## Sc6Se2S3 in C2/m, (010) surface, 16.4 Å film
DFT-HSE06 results
N(E) within ~0.2 eV of EF: 0.382 states/eV per atom